Computed values

compound; space group; functional; lowest optical phonon at the zone centre (negative if imaginary) [cm⁻¹]; mean electronic relative permittivity; long-wavelength refractive index (mean over directions)
monoclinic Rb2GeSeTe; #11; DFT (r2SCAN); 25.04; 5.052; 2.248